Simulation summary

[PBE+U] barium titanium tin oxide Ba3Ti2SnO9 in P4/mmm, No. 123, (100) in-plane biaxial strain of +0.8%: theoretical smallest direct gap = 2.030 eV
[GLLB-SC] 2H-SiC in P6_3mc, No. 186, under uniaxial strain of +2.4% in the [1-100] direction: theoretical smallest direct gap = 5.297 eV [measured: unstrained SiC (3C, F-43m): smallest direct gap 5.8 eV (X5v-X1c critical point transition, assigned with band calculation, reflectivity)]
[SCAN] SnGe3O8 in C2/m: theoretical smallest direct gap = 1.430 eV
[r²SCAN+D3(BJ)] ordered Hf0.75Zr0.25S1.25Se0.75 in Cm, No. 8: theoretical smallest direct gap = 0.948 eV